compound; symmetry; case; theory; remark; result
Ba2PdO3; Immm; electrons; HSE06+SOC; -; "Seebeck coefficient at 300 K (doping 1e+18 per cm³) -522 μV/K; Seebeck coefficient at 300 K (doping 1e+19 per cm³) -327 μV/K; Seebeck coefficient at 300 K (doping 1e+20 per cm³) -151 μV/K; Seebeck coefficient at 300 K (doping 1e+21 per cm³) -45 μV/K"
NiGaB2O6; P-1; at 300 K; r2SCAN+U; -; "lattice thermal conductivity within one 100 nm grain (a) 11 W/(m K); lattice thermal conductivity within one 100 nm grain (b) 9.7 W/(m K); lattice thermal conductivity within one 100 nm grain (c) 8.7 W/(m K)"
zinc gallium rhodium oxide Zn3GaRhO6; R3m; -; r2SCAN+SOC; "The undoped crystal's own electrons and holes change the coefficient by 10 μV/K or more up to 10¹⁸ per cm³ at 600 K and up to 10¹⁹ at 900 K, and the second set's often at heavier doping and lower temperature too. Those values, of which some even have their sign reversed, hang on the gap, and on giving electrons and holes the same relaxation time. r2SCAN usually makes a gap too narrow. HSE06 gives these bands a gap of 2.30 eV; The holes are so heavy that they may hop rather than move in bands, which the calculation assumes"; "undoped carriers of each sign (600 K) 3.3e+16 per cm³; undoped carriers of each sign (900 K) 8.3e+17 per cm³"
cesium thulium sulfide CsTmS2; R-3m; at 300 K; r2SCAN+rVV10; -; "frequency below which heat is carried in 100 nm grains (50%) 60 cm-1; frequency below which heat is carried in 100 nm grains (90%) 116 cm-1"
LiGaSi2O6; C2/c; holes; HSE06+SOC; -; "Seebeck coefficient at 600 K (doping 1e+18 per cm³) 792 μV/K; Seebeck coefficient at 600 K (doping 1e+19 per cm³) 594 μV/K; Seebeck coefficient at 600 K (doping 1e+20 per cm³) 396 μV/K; Seebeck coefficient at 600 K (doping 1e+21 per cm³) 200 μV/K"
silver gold selenide AgAuSe4; P2/c; at 600 K; DFT (r2SCAN); -; "median speed (heat carriers along the best direction) 1.3 km/s; median lifetime (heat carriers along the best direction) 9.9 ps"
Al4CdAs4S; R3m; -; DFT (r2SCAN); -; "powder d 21.9 pm/V; largest d with pump and harmonic polarised alike 31.6 pm/V; Miller ratio 0.074 pm/V"
indium chromium titanium fluoride In2CrTiF8; P-1; at 300 K; r2SCAN+U+rVV10; -; "lattice thermal conductivity within one 100 nm grain (a) 1.6 W/(m K); lattice thermal conductivity within one 100 nm grain (b) 0.93 W/(m K); lattice thermal conductivity within one 100 nm grain (c) 1.9 W/(m K)"
cubic perovskite YbCsF3; Pm-3m; conduction electrons; r2SCAN+SOC; The undoped crystal's own electrons and holes change the coefficient by 10 μV/K or more up to 10²⁰ per cm³ at 300 K, up to 10²⁰ at 600 K and up to 10²¹ at 900 K, and the second set's often at heavier doping and lower temperature too. Those values hang on the gap, and on giving electrons and holes the same relaxation time. r2SCAN can close a real gap. HSE06 gives these bands a gap of 1.18 eV; "Seebeck coefficient at 900 K (doping 1e+18 per cm³) -41 μV/K; Seebeck coefficient at 900 K (doping 1e+19 per cm³) -41 μV/K; Seebeck coefficient at 900 K (doping 1e+20 per cm³) -41 μV/K; Seebeck coefficient at 900 K (doping 1e+21 per cm³) -36 μV/K"
nickel fluoride NiF3; R-3; -; PBEsol+U; -; "strongest infrared line 605 cm-1; strongest infrared line's intensity 454 km/mol; total infrared intensity 925 km/mol; highest polar longitudinal frequency 655 cm-1"
ThZn2 intermetallic; P6/mmm; -; DFT (r2SCAN); -; "percent change of axes for 1 percent of volume (a) 0.14; percent change of axes for 1 percent of volume (c) 0.72"
barium selenide BaSe3; P-421m; -; r2SCAN+rVV10; -; "percent change of axes for 1 percent of volume (a) 0.29; percent change of axes for 1 percent of volume (c) 0.42"
CaAgSe2O8; C2/m; -; r2SCAN and HSE06; -; "electronic permittivity 3.30; refractive index 1.82; birefringence 0.227; reflectance below the gap 0.084; electronic polarisability 18.4 Å³ per formula unit; highest polar longitudinal frequency 958 cm-1"
lutetium yttrium oxide LuY3O6; C2; -; DFT (r2SCAN); -; elastic constant (C46) -0.6 GPa
LuPtIn; P-62m; -; DFT (r2SCAN); -; phonon energy below which half of the resistivity at 77 K lies 9.8 meV
rhodium telluride RhTe; P63/mmc; -; DFT (r2SCAN); -; "mean phonon frequency (Rh) 116 cm-1; mean phonon frequency (Te) 126 cm-1"